{"formula": "O interstitial near the m-HfO2(001)/a-SiO2 interface", "case": "0.3 Å into the monoclinic HfO2 from interface 2, bonded to 2 Si at charge +2, bonded to 2 Si at charge -2", "xc": "TASK", "remark": "one site in one model; shallow levels aren't counted; the defect moves or rebonds away from this site; its depth differs with its charge", "favored charge state at E_F = E_V of monoclinic HfO2 [e]": 2, "lowest-energy charge state with E_F at the CBM of monoclinic HfO2 [e]": -2}